First-principles data

We ran r2SCAN+rVV10//rev-vdW-DF2 on the dissociation of adsorbed Ti(NH)Br into adsorbed Ti(NH) and Br on the N/Ti-terminated TiN(100) surface (remark: the same calculation in rev-vdW-DF2 missed its lab check; the top lies below the separated reactants or products) and found that its activation energy (E$_{a}$) relative to the adsorbed reactant state is 1.41 eV.
We ran RPBE//rev-vdW-DF2 on the reaction Al(EtCp)(CH3)2* → Al(EtCp)(CH3)* + CH3* on Al/Ir-terminated IrAl(110) and found that its activation energy (E$_{a}$) relative to the adsorbed reactant state is 0.31 eV and its E$_{a}$,app (from the gas-phase reactant) is -0.69 eV.